Computed values

| compound | symmetry | functional | formation energy [eV/atom] |
|---|---|---|---|
| tetragonal Ba1 Ir2 Ti2 | I4/mmm | PBEsol | -0.51 |